First-principles data

an O vacancy near the interface of Al2O3 on cation-terminated In0.5Ga0.5As(001), 0.8 Å into the amorphous Al2O3 from interface 2, the lower cation-terminated (001) face of In0.5Ga0.5As against Al2O3, at a site bonded to 1 Al + 1 Ga + 1 In | r²SCAN (remark: one site in one model; one charge is only metastable; includes a wider rearrangement of the stack; the same calculation in HSE06 missed its lab check) | E$_t$ − E$_v$ (+1/0), In$_{0.5}$Ga$_{0.5}$As -0.43 eV | E$_t$ − E$_v$ (0/-1), In$_{0.5}$Ga$_{0.5}$As 0.74 eV | E$_t$ − E$_v$ (0/-2), In$_{0.5}$Ga$_{0.5}$As 0.75 eV | E$_t$ − E$_v$ (-1/-2), In$_{0.5}$Ga$_{0.5}$As 0.76 eV